Calculated properties

Within DD-PBE0 on HSE06 geometries, interstitial tungsten (W_i) in wurtzite gallium nitride (charge +2, spin 1, about Cs symmetry, nucleus: Ga with 4 N at 1.92 to 1.97 Å, 3.29 Å from the atom with the most spin, mean of 2 alike) (remark: the sign means little, as η is near 1) is found to have a quadrupole coupling eQVzz/h of ⁶⁹Ga of 12.8 MHz.